{"formula": "rutile-type ZrO2", "sg": "P42/mnm", "xc": "PBE", "volumetric mass density [g/cc]": 5.259, "average nearest-neighbor distance [angstrom]": 2.110, "unit cell dimension a [angstrom]": 4.889, "lattice parameter c [angstrom]": 3.256, "min. NN distance for Zr [angstrom]": 2.110, "experiment": "ZrO2 (phase not stated): density 6.1 g/cm³ (ceramic, hot isostatically pressed)"}
{"formula": "CaZnTi₂O₆", "sg": "P4/mmm", "xc": "HSE06", "theoretical minimum direct band gap [eV]": 2.724}
{"formula": "PdTaNbSe₆", "case": "2D form, same cell size and shape as PdTaNbS₆", "xc": "PBE", "average nearest-neighbor distance [angstrom]": 2.527, "geometric thickness (center to center of the outermost atoms) [angstrom]": 4.066, "mean Se-site bond distance (CN = 3) [angstrom]": 2.591}
{"formula": "GaBP₂", "sg": "P3m1", "xc": "HSE06@PBE", "theoretical band gap [eV]": 1.01}